- bare Ru(0001) slab, pentakis(dimethylamido)tantalum adsorbed on a full inhibitor layer of bis(dimethylamino)dimethylsilane (bound by SiMe2(NMe2)2 → SiC6H17N2* + ½ H2; 1.9 per nm²), less one molecule per cell,, 1.57 nm² supercell, gas pressure 10 Pa: transition-state theory on r2SCAN+rVV10 (remark: not checked against measurements; with estimated vibrations) log10 of the equilibrium fractional coverage by the intact molecule, ignoring reactions (250 °C) -4.6
- amorphous Al$_2$O$_3$ surface with an OH density of 7.2 nm⁻², Mo(CO)6 adsorbed on a full inhibitor layer of ethanethiol (bound by EtSH + OH* → C2H5S* + H2O; 4.5 per nm²), 1.11 nm² supercell, gas pressure 10 Pa: transition-state theory on ωB97M-V//r2SCAN+rVV10 (remark: not checked against measurements; one patch of a glass that a learned potential made; the slab has a lower form; with estimated vibrations) log10 of the equilibrium fractional coverage by the intact molecule, ignoring reactions (250 °C) -8.0
- clean TiN (100) facet, MoOF4 adsorbed on a full inhibitor layer of acetic acid (bound by AcOH → C2H3O2* + ½ H2; 5.6 per nm²), less one molecule per cell,, 1.78 nm² supercell, gas pressure 10 Pa: transition-state theory on r2SCAN+rVV10 (remark: not checked against measurements; with estimated vibrations) log10 of the equilibrium fractional coverage by the intact molecule, ignoring reactions (400 °C) 0.0
- amorphous Si$_3$N$_4$ surface with 4.3 NH$_2$ nm⁻² and 4.3 NH nm⁻², MoCl5 adsorbed on a full inhibitor layer of HCOOH (bound by HCOOH + NH2* → CHO2* + NH3; 4.3 per nm²), 1.16 nm² supercell, gas pressure 10 Pa: transition-state theory on rev-vdW-DF2//r2SCAN+rVV10 (remark: not checked against measurements; one patch of a glass that a learned potential made; the slab has a lower form; with estimated vibrations) log10 of the equilibrium fractional coverage by the intact molecule, ignoring reactions (400 °C) -6.7
- bare W(110) slab, (cyclopentadienyl)tris(dimethylamido)hafnium adsorbed on a full inhibitor layer of HCOOH (bound by HCOOH → CHO2* + ½ H2; 7.4 per nm²), 1.48 nm² supercell, gas pressure 10 Pa: transition-state theory on r2SCAN+rVV10 (remark: not checked against measurements; with estimated vibrations) log10 of the equilibrium fractional coverage by the intact molecule, ignoring reactions (250 °C) -10.2
- amorphous SiO2 with 4.1 OH per nm², MoO2Cl2 adsorbed on a full inhibitor layer of HCOOH (bound by HCOOH + OH* → CHO2* + H2O; 4.1 per nm²), 1.45 nm² cell, gas at 10 Pa: transition-state theory on rev-vdW-DF2//r2SCAN+rVV10 (remark: not checked against measurements; one patch of a glass that a learned potential made; the slab has a lower form; with estimated vibrations) log10 of the equilibrium fractional coverage by the intact molecule, ignoring reactions (400 °C) -7.8
- bare Mo(110) slab, MoO2Cl2 adsorbed on a full inhibitor layer of isopropanol (bound by iPrOH → C3H7O* + ½ H2; 3.9 per nm²), 1.54 nm² supercell, gas pressure 10 Pa: transition-state theory on r2SCAN+rVV10 (remark: not checked against measurements; with estimated vibrations) log10 of the equilibrium fractional coverage by the intact molecule, ignoring reactions (400 °C) -6.2
- bare Cu(110) slab, H2 adsorbed, 1.08 nm² supercell, gas pressure 10 Pa: transition-state theory on optB88-vdW//r2SCAN+rVV10 (remark: not checked against measurements) log10 of the equilibrium fractional coverage by the intact molecule, ignoring reactions (250 °C) -10.1
- amorphous HfO2 with 6.7 OH per nm², HfI4 adsorbed on a full inhibitor layer of ethanol (bound by EtOH + OH* → C2H5O* + H2O; 5.9 per nm²), less one molecule per cell,, 1.19 nm² cell, gas at 10 Pa: transition-state theory on optB88-vdW//r2SCAN+rVV10 (remark: not checked against measurements; one patch of a glass that a learned potential made; with estimated vibrations) log10 of the equilibrium fractional coverage by the intact molecule, ignoring reactions (250 °C) -5.4